Computed values

Calculations on monoclinic NbCuO3 in C2/m (uniaxial strain ε = +3% along [100]) with DD-r²SCANH yield a computed energy band gap of 2.53 eV. Measurements on unstrained NbCuO3 (C2/m) find a band gap of 2.0 eV (approximate value).